First-principles data

## SiH3CH3(ads) → CH3(ads) + SiH3(ads) on the Si-terminated (111) surface of NiSi2 at a PF3 precoverage of 1.7 nm⁻², supercell area of 1.15 nm²
RPBE//rev-vdW-DF2 results
remark: an adsorbed state may be short-lived
transition-state energy relative to the separately adsorbed products: 2.73 eV

## reaction Si2H6* → SiH3SiH2* + H* on Ni/Si-terminated NiSi(111) precovered with 1.9 (EtCp) per nm², supercell area of 1.54 nm²
RPBE//rev-vdW-DF2 results
transition-state energy relative to the separately adsorbed products: 1.50 eV

## the reaction HCOOH* → HCO* + OH* on Ru(0001) precovered with 1.3 chd per nm², 1.59 nm² cell, chd: 1,3-cyclohexadiene
optB88-vdW//rev-vdW-DF2 results
remark: the same calculation in rev-vdW-DF2 missed its lab check on clean surfaces' barriers; an adsorbed state may be short-lived; the search may have missed a lower arrangement of the layer
transition-state energy relative to the separately adsorbed products: 0.69 eV

## reaction MoCl* → Mo* + Cl* on Si-terminated Mo3Si(110) precovered with 5.9 Si per nm², supercell area of 1.35 nm²
rev-vdW-DF2 results
remark: this method missed its lab check on clean surfaces' barriers; the surface itself rearranges; the products may have a lower form, or attract; the top lies below the separated reactants or products
transition-state energy relative to the separately adsorbed products: -0.14 eV